When the (100) surface of UMn4P2 (P42/mnm) (7.0 Å film) is calculated with DFT-PBEsol (remark: doubtful), the surface energy is 2.60 J/m².
When the (11-20) surface of Ca2Cu2AsSb (P-6m2) (8.6 Å film) is calculated with r2SCAN+rVV10, the surface energy is 1.11 J/m².
We ran vdW-DF2 on the (100) surface plane of ScZrIn (I4mm, No. 107) (8.2 Å slab) (remark: doubtful: it includes the strain energy of another functional's geometry) and found that its surface energy is 1.24 J/m².
We ran DFT-PBEsol on the (010) surface plane of LaPdAuSn$_{2}$ (P2$_{1}$/m, No. 11) (4.6 Å slab) and found that its surface energy is 0.98 J/m².
We ran DFT-HSE06 on the (100) surface plane of Rb$_{2}$AsOF$_{5}$ (I4mm, No. 107) (8.9 Å slab) and found that its surface energy is 0.15 J/m².
In the lab, Ti (P63/mmc) shows a mean surface energy of 1.7 J/m². When the (10-11) surface plane of omega-phase titanium (15.9 Å slab) is calculated with DFT-r2SCAN, the surface energy is 2.21 J/m².
When the (100) surface plane of BeCd$_{2}$SeTe$_{2}$ (I-4m2, No. 119) (10.6 Å slab) is calculated with DFT-PBEsol, the surface energy is 0.33 J/m².
When the (010) surface plane of Co$_{4}$PdNi (Amm2, No. 38) (6.4 Å slab) is calculated with DFT-HSE06 (remark: doubtful: it includes the strain energy of another functional's geometry), the surface energy is 1.26 J/m².
When the (11-20) surface plane of Rb$_{2}$YScS$_{4}$ (P-3m1, No. 164) (7.8 Å slab) is calculated with DFT-r2SCAN, the surface energy is 0.55 J/m².
When the (10-11) surface plane of MgRh$_{2}$Bi$_{4}$ (R-3m, No. 166) (7.7 Å slab) is calculated with MACE-MPA-0 (machine-learned potential), the surface energy is 0.50 J/m².
We ran MACE-MPA-0 (machine-learned potential) on the (110) surface of Mg3TaPd4 (P4/mmm) (6.2 Å film) and found that its surface energy is 1.36 J/m².
When the (100) surface plane of Pd$_{8}$Au (I4/mmm, No. 139) (8.3 Å slab) is calculated with WC (remark: doubtful: it includes the strain energy of another functional's geometry), the surface energy is 2.01 J/m².